[HISS] Al1 Cd1 Y4 Zn2 (R3̄m, no. 166): computed E_gap = 0.00 eV
[rev-vdW-DF2] Se6 Sn1 Ta1 Ti1 (P3m1, no. 156), +2% (101̄0) biaxial strain: computed E_gap = 0.00 eV
[HSEsol] Ni2 Pt7 (P3̄1m, no. 162), at a pressure of 5 GPa: computed E_gap = 0.00 eV
[HSE06] LaBN2 (R-3m), -2.25% biaxial strain in the (10-10) plane: computed E_gap = 3.59 eV
[optB88-vdW] Al4 Cu2 Ir1 Pt1 (P3m1, no. 156): computed E_gap = 0.00 eV
[WC] O4 Si1 Ti1 (I4̄, no. 82), under biaxial strain of +3% in the (001) plane, other dimensions fixed: computed E_gap = 3.61 eV
[vdW-DF3-opt1] herzenbergite (SnS), at a pressure of 3 GPa: computed E_gap = 0.42 eV; vs experiment: SnS (orthorhombic, Pnma) at ambient pressure: band gap 1.11 eV (single crystal, 77 K, indirect, optical absorption)
[PBE0] As3 Ga1 In4 P2 (R3m, no. 160), at a pressure of 2 GPa: computed E_gap = 1.27 eV
[PBEsol] Mg1 S1 Se1 Zn1 (P1, no. 1), under biaxial strain of +2.4% in the (001) plane, other dimensions fixed: computed E_gap = 1.66 eV
[HSE06] Hf1 Mo1 Ta1 W1 (P4mm, no. 99), lattice fixed to that of TaNbWMo: computed E_gap = 0.00 eV
[r²SCAN] As1 P3 Si1 Sn1 Zn2 (P1, no. 1): computed E_gap = 1.37 eV
[HSE06] Sr2PdAgP2 (P-6m2): computed E_gap = 0.00 eV
[r2SCAN+rVV10] C2 Cd1 Ni1 O6 (R3̄, no. 148), +2% (0001) biaxial strain: computed E_gap = 2.98 eV
[PBEsol+DMFT] Ge1 Ni1 Sr1 (P4/nmm, no. 129): computed E_gap = 0.00 eV
[HSE06] As1 Cd1 Cl1 O2 (P2₁/m, no. 11), lattice fixed to that of CdSbO₂Cl: computed E_gap = 3.41 eV
[PBEsol] Ge1 Hf1 Mo1 (Pnma, no. 62), +0.5% (010) biaxial strain: computed E_gap = 0.00 eV
[WC] TbY2Si6 (R-3m) (remark: not the ground state): computed E_gap = 0.00 eV
[HSE06] As1 Ga1 In1 P1 (R3m, no. 160): computed E_gap = 0.76 eV
[TASK] Ca1 Mg1 S3 Sr1 (C2/c, no. 15): computed E_gap = 3.96 eV
[r²SCAN] Au1 Sc1 Se2 (P3̄m1, no. 164): computed E_gap = 0.51 eV
[r²SCAN] B1 Pd1 (I4₁/amd, no. 141): computed E_gap = 0.00 eV
[HSE12s] Cu1 Ga1 O4 Sn2 (C2/m, no. 12), +2% [001] uniaxial strain: computed E_gap = 1.98 eV
[AM05] Ca2InGaN2 (P4mm): computed E_gap = 0.00 eV
[optB88-vdW] ZrInAl2 (P4/mmm): computed E_gap = 0.00 eV
[r2SCAN+D3(BJ)] Hf1 Se1 Te1 (P6₃mc, no. 186) (remark: doubtful: the gap is so narrow that the bands may be crossed or inverted): computed E_gap = 0.10 eV
[GW (G0W0@HSE06)] Ag1 In1 S3 Zn1 (Cm, no. 8): computed E_gap = 1.85 eV
[HSE03] Au1 Ca1 Mn1 Si2 (I4̄m2, no. 119): computed E_gap = 0.00 eV
[TASK] hawleyite (CdS): computed E_gap = 2.61 eV; vs experiment: band gap 2.4 eV (sphalerite)
[HISS] Br6 Hf1 Mn1 (R3̄, no. 148): computed E_gap = 4.33 eV
[HSE06] In1 P1 S3 (Immm, no. 71): computed E_gap = 2.27 eV
[r²SCAN] Ag2 S3 Si1 (Cc, no. 9), -1% [010] uniaxial strain: computed E_gap = 1.82 eV
[LC-ωPBE] O6 Sb1 Sc1 Sr2 (R3̄, no. 148): computed E_gap = 11.74 eV